Calculated properties

orthorhombic GaCrSiO<sub>5</sub> [Pnma] was studied in HSE06, where its theoretical least direct gap equals 4.98 eV.

the (041) orthorhombic IrPd<sub>4</sub>Cu<sub>9</sub>Ga<sub>2</sub> surface [Cmmm] was studied in r2SCAN, where its adsorption energy of whole CH4 in r2SCAN equals -0.08 eV.

the (011) monoclinic Lu<sub>8</sub>O<sub>11</sub> surface [Cc] was studied in r2SCAN, where its surface energy equals 1.10 J/m².

cubic In<sub>7</sub>AlAs<sub>8</sub> [P2<sub>1</sub>3] was studied in HSE06, where its theoretical band gap with spin-orbit coupling equals 0.60 eV.

Within r2SCAN+rVV10, orthorhombic RbGaC<sub>9</sub>Te<sub>2</sub> [Fmmm] is found to have a formation energy of -0.20 eV per atom.

orthorhombic Mg<sub>2</sub>ZrSn<sub>2</sub>Se<sub>8</sub> [P2<sub>1</sub>2<sub>1</sub>2<sub>1</sub>] was studied in r2SCAN, where its formation energy equals -0.96 eV per atom.

the (001) tetragonal NaCoGa<sub>6</sub> surface [P4/mmm] (without spin polarization) was studied in r2SCAN, where its surface energy equals 0.82 J/m².

Within r2SCAN, tetragonal Sc<sub>4</sub>Ru<sub>2</sub>ZnGa [P4/mmm] is found to have a volume of 17.3 Å³ per atom.

monoclinic NaBa<sub>4</sub>Lu<sub>3</sub>H<sub>6</sub>O<sub>6</sub> [P2<sub>1</sub>/c] was studied in an estimate of Ce³⁺'s light (r2SCAN+U ΔSCF and a learned potential's force constants), where its estimated Stokes shift of Ce³⁺ equals 0.46 eV and its estimated width of each of Ce³⁺'s two emission bands at 300 K equals 355 meV.

When Li2ZnSiS4 (orthorhombic) is measured, the band gap is 3.9 eV. Within r2SCAN, Li2ZnSiS4 [Pc] is found to have a theoretical band gap of 4.02 eV.

cubic BaIr<sub>4</sub>Bi<sub>12</sub> [Im-3] was studied in r2SCAN, where its shear modulus equals 39 GPa and its Young's modulus equals 102 GPa.

When BaO (Fm-3m) is measured, the smallest direct gap is 3.98 eV (NaCl type, single crystal, 2 K, direct gap at X point). Within G0W0 from r2SCAN, rock-salt BaO [Fm-3m] (start: r²SCAN) is found to have a least direct gap by G0W0 from r2SCAN of 3.85 eV and an excess of the least direct gap over the band gap by G0W0 from r2SCAN of 0.00 eV.

Within r2SCAN, Co4VN5 [I-4] is found to have a magnetic moment of 0.00 μB per atom.

the (4-3-11) rhombohedral KBa<sub>7</sub>Sb<sub>3</sub>Te<sub>3</sub> surface [R3] was studied in r2SCAN+rVV10, where its surface energy equals 0.59 J/m².

Interstitial H (H<sub>i</sub>) in orthorhombic Ga<sub>3</sub>O<sub>4</sub>F [Pnnm] was studied in derived from HSE06, and from the study of a defect (r2SCAN, against HSE06's band edges), where its formation energy of H⁺ at hydrogen's donor level equals 1.73 eV.

Within r2SCAN, trigonal Zr<sub>36</sub>Cd<sub>15</sub>In<sub>3</sub>N<sub>19</sub> [P3m1] is found to have a volume of 17.4 Å³ per atom.